Calculated properties

We ran SevenNet-0 (machine-learned potential) on GaAl2As3 [Pmn21] and found that its formation energy is -0.45 eV/atom. When YScAuAg [P4mm, No. 99] is calculated with PET-OMAD-S (machine-learned potential), the formation energy is -0.58 eV/atom. We ran SevenNet-0 (machine-learned potential) on Y3AlInN5 [Imm2, No. 44] and found that its formation energy is -1.12 eV/atom. We ran vdW-DF-cx on Ca2VIr3 [P6_3/mmc, No. 194] (remark: doubtful: it includes the strain energy of another functional's geometry) and found that its formation energy is -0.49 eV/atom. We ran OFR2 on palladosilicide (palladium silicide) and found that its formation energy is -0.67 eV/atom. When it is measured, the formation enthalpy is -240 kJ/mol (298 K). When NbMoSn4 [I4/mcm] is calculated with DFT-PBEsol, the formation energy is -0.06 eV/atom. We ran DFT-HSE06 on La4PdAg3 [P4/mmm, No. 123] (remark: doubtful: it includes the strain energy of another functional's geometry) and found that its formation energy is -0.42 eV/atom. When YLuCu2C2 [Fmmm, No. 69] is calculated with optPBE-vdW (remark: doubtful: it includes the strain energy of another functional's geometry), the formation energy is -0.27 eV/atom.